r2SCAN, for the best-conducting or the mean polarisation predicts that tetragonal Sc4GaS3 (I4/mmm, #139) (remark: above a zero of ε1 at 0.91 eV that is too damped to count) has a lowest plasmon resonance energy (max-conductivity or avg. polarization) of 12.30 eV.
r2SCAN, for the best-conducting or the mean polarisation gives rhombohedral TiW4 (R-3m, #166) (remark: above a zero of ε1 at 2.05 eV that is too damped to count) a lowest plasmon resonance energy (max-conductivity or avg. polarization) of 15.88 eV.
r2SCAN, for the best-conducting or the mean polarisation gives tetragonal Hf4ZrN4 (I4/m, #87) (remark: above a zero of ε1 at 3.93 eV that is too damped to count) a lowest plasmon resonance energy (max-conductivity or avg. polarization) of 18.89 eV.
r2SCAN, for the best-conducting or the mean polarisation gives cubic SnTe (Pm-3m, #221) (remark: above a zero of ε1 at 1.31 eV that is too damped to count) a lowest plasmon resonance energy (max-conductivity or avg. polarization) of 15.55 eV.
r2SCAN, for the best-conducting or the mean polarisation gives Y3Th2 (R-3m) a lowest plasmon resonance energy (max-conductivity or avg. polarization) of 12.54 eV.
r2SCAN, for the best-conducting or the mean polarisation predicts that orthorhombic CaVO3 (Pnma) has a lowest plasmon resonance energy (max-conductivity or avg. polarization) of 1.28 eV.
r2SCAN, for the best-conducting or the mean polarisation gives tetragonal CuAu2AsSe4 (I-4, #82) (remark: above a zero of ε1 at 0.26 eV that is too damped to count) a lowest plasmon resonance energy (max-conductivity or avg. polarization) of 15.35 eV.
r2SCAN+rVV10, for the best-conducting or the mean polarisation predicts that Na3Cd5 (I-4m2) has a lowest plasmon resonance energy (max-conductivity or avg. polarization) of 8.22 eV.